Q: What does SG4 give for CuGa3P2S2 (P-4m2) (remark: doubtful)?
A: The εs is 12.3.

Task: estimate the r²SCAN result for RbLi2BiBr3Cl3 (P1) (+1% (100) biaxial strain).
Answer: εs 9.9

Task: estimate the PBEsol result for Hf2N2Se (Immm).
Answer: εs 26.2

Task: estimate the r²SCAN result for Y2LuAlO6 (R-3).
Answer: εs 18.3

Q: What does PBEsol give for CaSc2HfO6 (R-3)?
A: The εs is 15.8.

Q: What does r²SCAN give for RbK2TeH (P4/mmm)?
A: The εs is 10.5.

Q: What does PBEsol give for zinc sulfide (I4/m)?
A: The εs is 7.8.
In the lab, ZnS (cubic, F-43m) shows a static permittivity of 8 (298 K).

Task: estimate the r²SCAN result for Sc2InAlN4 (P3m1).
Answer: εs 11.9

Q: What does PBEsol give for Be2HgSSe2 (Cmc21)?
A: The εs is 11.3.

Task: estimate the r2SCAN+D3(BJ) result for Cs3RbTe2 (P-4m2).
Answer: εs 5.7

Task: estimate the r2SCAN+D3(BJ)-ATM result for LiLa2CuO2Se2 (P-4m2).
Answer: εs 17.2

Task: estimate the SOGGA result for Rb2CdF2I2 (I4/mmm) (-1% (001) biaxial strain).
Answer: εs 7.3

Q: What does PBEsol give for KNaAsH (P3m1) (remark: doubtful)?
A: The εs is 12.9.

Q: What does r2SCAN+D3(BJ)-ATM give for Cs4AuAgAs2 (C2/m) (remark: doubtful)?
A: The εs is 11.6.

Q: What does PBEsol give for KSrBi (F-43m) (remark: doubtful)?
A: The εs is 10.4.

Q: What does PBEsol give for RbBaP (P63/mmc) (remark: doubtful)?
A: The εs is 33.9.

Q: What does PBEsol give for sodium zinc arsenate (I-4) ([100] axis strained uniaxially by -2%)?
A: The εs is 6.7.

Task: estimate the r²SCAN result for MgB2GeN4 (I-42m) (4 GPa).
Answer: εs 11.0

Q: What does r²SCAN give for KYS2 (R-3m) (+2% (11-20) biaxial strain)?
A: The εs is 11.5.

Task: estimate the r²SCAN result for K4HClBr2 (P2/m) (+2.25% biaxial strain in the (001) plane).
Answer: εs 6.8

Task: estimate the LDA result for Li4OI2 (I4/mmm).
Answer: εs 10.9

Task: estimate the r2SCAN+D3(BJ)-ATM result for RbKBr2F2 (Cmcm).
Answer: εs 7.9

Task: estimate the r²SCAN result for La2SnSe4 (C2/m) (lattice fixed to that of Y2SnSe4).
Answer: εs 26.5

Q: What does PBEsol give for Pb3SnO6 (R-3) (+2% uniaxial strain along [11-20], other dimensions held) (remark: doubtful)?
A: The εs is 48.0.